{"compound": "rock-salt YAs", "space_group": "Fm-3m", "method": "DFT (PBEsol)", "mean free path of electrons at 300 K [nm]": 28.92}
{"compound": "cubic antiperovskite Ca₃SnN", "method": "DFT (PBEsol)", "mean free path of electrons at 300 K [nm]": 4.335}
{"compound": "rock-salt LaTe", "space_group": "Fm-3m", "system": "at 4.5 GPa", "method": "r2SCAN meta-GGA", "mean free path of electrons at 300 K [nm]": 6.061}
{"compound": "AlB2-type MgB₂", "method": "DFT (PBEsol)", "mean free path of electrons at 300 K [nm]": 19.73}
{"compound": "fluorite-type PtGa₂", "method": "DFT (PBEsol)", "mean free path of electrons at 300 K [nm]": 7.756}
{"compound": "Pt₇Li", "space_group": "Fm3̄m", "method": "DFT (PBEsol)", "mean free path of electrons at 300 K [nm]": 6.693}
{"compound": "B2 PdCa", "method": "DFT (PBEsol)", "mean free path of electrons at 300 K [nm]": 22.38}
{"compound": "ZrAl₃", "space_group": "Pm3̄m", "system": "in the ZrIr₃ lattice", "method": "r2SCAN meta-GGA", "mean free path of electrons at 300 K [nm]": 14.39}
{"compound": "bcc Nb", "method": "DFT (PBEsol)", "mean free path of electrons at 300 K [nm]": 2.736}
{"compound": "Ba", "space_group": "Im-3m", "system": "at 3 GPa", "method": "DFT (PBEsol)", "mean free path of electrons at 300 K [nm]": 5.129}
{"compound": "Pt₇Sb", "space_group": "Fm3̄m", "method": "r2SCAN meta-GGA", "mean free path of electrons at 300 K [nm]": 2.279}
{"compound": "ZrNbMo₂", "space_group": "Fm3̄m", "method": "DFT (PBEsol)", "mean free path of electrons at 300 K [nm]": 5.588}
{"compound": "rock-salt TiC", "space_group": "Fm3̄m", "system": "pressurized to 3 GPa", "method": "DFT (PBEsol)", "mean free path of electrons at 300 K [nm]": 23.35}
{"compound": "AuCu3-type ScIn₃", "method": "r2SCAN meta-GGA", "mean free path of electrons at 300 K [nm]": 8.465}
{"compound": "Ta", "space_group": "Im3̄m", "method": "DFT (PBEsol)", "mean free path of electrons at 300 K [nm]": 3.698}
{"compound": "B1 HfN", "method": "DFT (PBEsol)", "mean free path of electrons at 300 K [nm]": 6.035}
{"compound": "fcc Ag", "method": "DFT (PBEsol)", "mean free path of electrons at 300 K [nm]": 52.67}
{"compound": "NaCl-type LuS", "method": "DFT (PBEsol)", "mean free path of electrons at 300 K [nm]": 4.482}
{"compound": "alpha-Zr", "space_group": "P6₃/mmc", "system": "ε = +2.4% along [112̄0], all other strain components zero", "method": "DFT (PBEsol)", "mean free path of electrons at 300 K [nm]": 2.919}
{"compound": "fluorite-type AuGa₂", "method": "DFT (PBEsol)", "mean free path of electrons at 300 K [nm]": 11.35}
{"compound": "CsCl-type MgY", "method": "DFT (PBEsol)", "mean free path of electrons at 300 K [nm]": 2.666}
{"compound": "fluorite-type PtAl₂", "method": "DFT (PBEsol)", "mean free path of electrons at 300 K [nm]": 13.45}